Calculated properties

unsupported (001) nanosheet comprising 6 cationic layers of m-HfO₂ (P21/c), 2×1 cell, bare, doped with 2 Sc for Hf and 1 O vacancy per 53 Å² cell, dopants in the second cation layer by r²SCAN+rVV10 (remark: not checked against measurements) -> Sc solution energy with bixbyite Sc₂O₃ as source and monoclinic HfO₂ as sink 0.687 eV per Sc, doping-induced change in the vacuum level difference (dopant-side surface minus opposite surface) -0.42 eV
anatase TiO₂ (101) (bulk I41/amd, free-standing slab, 6 cation layers), 2×1 cell, bare, doped with 2 Sc for Ti and 1 O vacancy per 39 Å² cell, dopants in the second cation layer by r²SCAN on r²SCAN+rVV10 geometries (remark: not checked against measurements) -> solution energy (taking up bixbyite Sc2O3 and giving off rutile TiO2) 0.966 eV per Sc, doping-induced change in the vacuum level difference (dopant-side surface minus opposite surface) -0.53 eV
unsupported (-111) nanosheet comprising 6 cationic layers of m-ZrO₂ (P21/c), bare, doped with 2 Sc for Zr and 1 O vacancy per 44 Å² cell, dopants in the outermost cation layer by LDA on r²SCAN+rVV10 geometries (remark: not checked against measurements) -> Sc solution energy with bixbyite Sc₂O₃ as source and monoclinic ZrO₂ as sink 0.153 eV per Sc, doping-induced change in the vacuum level difference (dopant-side surface minus opposite surface) -0.68 eV
(0001) slab in vacuum with 7 cation layers cleaved from bulk wurtzite AlN (space group P6_3mc), 2×2 cell, with 3 × (OH⁻ added on the positive face and H⁺ added on the negative face), doped with 1 Sc for Al per 33 Å² cell, dopants in the outermost cation layer at the polarization's positive face by one-shot HSE06 on r²SCAN+rVV10 orbitals and geometries (remark: not checked against measurements; includes a lasting rearrangement of the host) -> solution energy (taking up rock-salt ScN and giving off wurtzite AlN) -0.599 eV per Sc